Computed values

GGA-PBEsol gives Sr$_2$RuGa [R3m] a DOS within ~0.4 eV of E$_F$ of 0.693 states/eV per atom.

GGA-PBEsol predicts that substitutional lithium on the silver site (Li$_{\mathrm{Ag}}$) (site 1 of 3) in Ba$_2$Ag$_4$Zn$_3$Ga [C222] (1 out of 12) has an energy of substitution of 0.16 eV.

r2SCAN+rVV10 gives neutral antisite sulfur on the chlorine sublattice (S$_{\mathrm{Cl}}$) in Mn$_2$SCl$_2$ [C2/m] (30 atoms per supercell) a total magnetization of the cell of 1 μ_B and a maximum site-projected spin moment of 4.471 μ_B.

HSE gives AlGaSbAs [Cmmm] a theoretical bandgap energy of 0.84 eV.

r²SCAN gives substitutional chlorine on the tellurium site (Cl$_{\mathrm{Te}}$) in Zr$_2$N$_2$Te [P6$_3$/mmc] (1 out of 6) a DOS within ~0.4 eV of E$_F$ of 0.098 states/eV per atom.

r²SCAN predicts that substitutional tantalum on the zirconium site (Ta$_{\mathrm{Zr}}$) in Zr$_2$FePd$_9$ [P4/mmm] (1 out of 4) has an energy of substitution of 1.42 eV.

vdW-DF-cx predicts that delta-TiCu has a K$_0$ of 135 GPa.

GGA-PBEsol gives the (010) surface of ZrMnP [Pnma] (5.4 Å film) a total magnetic moment per atom of 0.71 Bohr magnetons per atom.

HSE gives the (100) surface of Cs2TlCl5 [I4mm] (15.4 Å film) a theoretical bandgap energy of 3.61 eV.

rVV10 gives a 2D sheet of PbBi$_2$S$_4$ [R$\bar{3}$m] (1-layer slab) a cleaving energy of 0.37 J m-2.

HSE predicts that neutral interstitial nitrogen (N$_{\mathrm{i}}$) in Au$_2$AgZn [P4/mmm] (32 atoms per supercell) has a DOS within ~0.4 eV of E$_F$ of 0.195 states/eV per atom.

optB86b-vdW predicts that substitutional zinc on the nickel site (Zn$_{\mathrm{Ni}}$) (site 3 of 5) in Ni$_{12}$Sn$_3$Bi [P4/mmm] (8.33% Zn substitution) has a DOS within ~0.4 eV of E$_F$ of 0.716 states/eV per atom.

DFT-LDA gives the neutral titanium vacancy (V$_{\mathrm{Ti}}$) (site 1 of 2) in ZrTi$_2$GeO$_8$ [Cmm2] (48 atoms per supercell) a total magnetization of the cell of 0.000 μ_B and a maximum site-projected spin moment of 0.000 μ_B.

r2SCAN+D3(BJ) gives HfSeTe [Pm] a formation energy from the elements of -1.26 eV per atom.

optB88-vdW predicts that neutral antisite palladium on the magnesium sublattice (Pd$_{\mathrm{Mg}}$) in Mg$_3$Y$_3$PdGa$_2$ [P31m] (27 atoms per supercell, pure elements as reference) (remark: doubtful: it includes the strain energy of another functional's geometry) has an E$_{form}$ of -0.43 eV.

GGA-PBEsol predicts that La$_2$CoRhO$_6$ [R$\bar{3}$] has a formation energy from the elements of -2.21 eV per atom.

r2SCAN+D3(BJ) predicts that a sheet of 6H-PbI2 [P3m1] (3 layers) has an average distance from each atom to its closest neighbor of 3.243 Å, a thickness d from the bottommost to the topmost atom of 17.88 Å and a mean interlayer distance of 7.065 Å.

GGA-PBEsol gives La$_5$NS$_4$(100) [R$\bar{3}$m] (film 13.6 angstroms in thickness) a surface energy γ of 1.31 J m-2.

SevenNet-l3i5 (machine-learned potential) predicts that substitutional gallium on the beryllium site (Ga$_{\mathrm{Be}}$) (site 2 of 2) in Be$_2$SnSiAs$_4$ [I$\bar{4}$] (1 out of 10) has an energy of substitution of -0.05 eV.

BEEF-vdW predicts that the neutral phosphorus vacancy (V$_{\mathrm{P}}$) in rock-salt scandium phosphide [Fm$\bar{3}$m] (32-atom supercell, P-rich conditions) (remark: doubtful: it includes the strain energy of another functional's geometry) has an E$_{form}$ of 2.92 eV.

GGA-PBEsol gives a slab cut parallel to the (100) plane of Rb$_2$PBr$_5$ (about 12 Å thick, orientation given in the ordered crystal's axes, with iodine in place of the outermost bromine) a theoretical bandgap energy of 2.04 eV.

r²SCAN predicts that the (100) surface of ScPd2Cu [I4/mmm] (10.1 Å film) has an average distance from each atom to its closest neighbor of 2.691 Å, a distance between the top and bottom atomic planes of the slab of 8.074 Å and a min. internuclear distance of 2.667 Å.

r2SCAN+rVV10 gives substitutional chromium on the germanium site (Cr$_{\mathrm{Ge}}$) in alpha-germanium telluride (12.5% Cr substitution) a theoretical highest occupied to lowest unoccupied eigenvalue gap of 0.000 eV.

HSE gives Fe$_4$Co$_3$(0001) [R$\bar{3}$m] (film 5.7 angstroms in thickness) a work function Φ of 3.97 eV.